Formula, Space group, Functional, Remark, Result
BaSr3Ti4O12, I4mm, DFT-r2SCAN, no self-trapped carrier was found, self-trapping energy EST for electrons 0.00 eV; self-trapping energy EST of an electron polaron on a metal or metalloid atom 0.00 eV
orthorhombic HfY2O5, Cmcm, DFT-r2SCAN, no self-trapped carrier was found, self-trapping energy EST for electrons 0.00 eV; self-trapping energy EST of an electron polaron on a metal or metalloid atom 0.00 eV
Hf3SnO8, P1, DFT-r2SCAN, -, self-trapping energy EST for electrons 0.64 eV; self-trapped electron level depth 1.91 eV; self-trapping energy EST of an electron polaron on a metal or metalloid atom 0.64 eV
rhombohedral aluminum carbide, -, r2SCAN+rVV10, no self-trapped carrier was found, self-trapping energy EST for electrons 0.00 eV; self-trapping energy EST of an electron polaron on a metal or metalloid atom 0.00 eV
orthorhombic Sn3Rb2O7, Pnma, DFT-r2SCAN, no self-trapped carrier was found, self-trapping energy EST for electrons 0.00 eV
orthorhombic Zn2BaO3, Cmc21, DFT-r2SCAN, no self-trapped carrier was found, self-trapping energy EST for electrons 0.00 eV
kyawthuite (bismuth antimonate), C2/c, DFT-r2SCAN, no self-trapped carrier was found, self-trapping energy EST for electrons 0.00 eV
BaAl2Si2O8, P-3, DFT-r2SCAN, no self-trapped carrier was found, self-trapping energy EST for electrons 0.00 eV